Simulation summary

Q: What does GGA-PBE give for β-B2HfO5 ([001], [010] shear strain component = +6.75%)?
A: The mean nearest-neighbour distance is 1.537 Å, the minimum first-shell coordination distance d_min of O is 1.427 Å and the largest O–ligand distance in the first coordination shell is 1.560 Å.

Task: estimate the GGA-PBEsol result for MgGeN2 (No. 156).
Answer: Voigt–Reuss–Hill shear modulus 70.85 GPa, aggregate Young's modulus Y (VRH) 181.9 GPa, c11 253.9 GPa, c12 100.1 GPa, c13 69.94 GPa and c33 275.0 GPa

Task: estimate the MACE-MPA-0+D3(BJ) (machine-learned potential) result for InCu7O4 (indium copper oxide) (No. 12).
Answer: volume per atom 13.7 Å^3/atom

Task: estimate the GGA-PBE result for the Lu-Cu-Ga compound Lu2CuGa8 (No. 123).
Answer: lowest zone-center optical phonon frequency (negative if imaginary) 56.59 1/cm

Task: estimate the PET-OMat-S (machine-learned potential) result for GeSi2N4 (No. 11) (-1% biaxial strain parallel to (001)).
Answer: volume per atom 11.1 Å^3/atom

Q: What does GGA-PBEsol give for Ba3SnTi2O9 (barium tin titanium oxide) (No. 123) (+1% biaxial strain parallel to (100))?
A: The computed VBM–CBM gap is 1.66 eV.

Q: What does HSE06+D3(BJ) give for wurtzite CuI (P63mc)?
A: The computed VBM–CBM gap is 2.63 eV.
When CuI (F-43m) is measured, the band gap is 3.1 eV (approximate value).

Q: What does PET-OMAD-S (machine-learned potential) give for orthorhombic CaH2 ([001], [100] shear strain component = +6.75%)?
A: The E_strained − E_unstrained is 5.720 meV/atom and the shear stress component is 2.402 GPa.

Task: estimate the PBE+U result for Rb2EuBe2F8 (R-3m).
Answer: formation enthalpy -3.57 eV/atom

Q: What does GGA-PBEsol give for AgHgO (silver mercury oxide) (No. 123) (under an applied pressure of 2.5 GPa)?
A: The lattice parameter a is 3.456 Å, the unit-cell edge length c is 4.243 Å, the density is 10.63 g/cc, the mean nearest-neighbour distance is 2.229 Å and the average distance from the Hg site to its 4 nearest neighbors is 2.444 Å.

Q: What does rev-vdW-DF2 give for InVP2Cl2 (No. 6) (+1% biaxial strain parallel to (100))?
A: The lattice parameter a is 4.439 Å, the cell length b is 3.440 Å, the unit-cell edge length c is 8.299 Å, the density is 3.915 g/cc, the mean nearest-neighbour distance is 2.448 Å and the minimum first-shell coordination distance d_min of Cl is 2.347 Å.

Q: What does GGA-PBE give for La2Ru3Fe3Si4 (P2/m) (-1.5% uniaxial strain along [010], other dimensions held)?
A: The magnetization M is 0.34 Bohr magnetons per atom.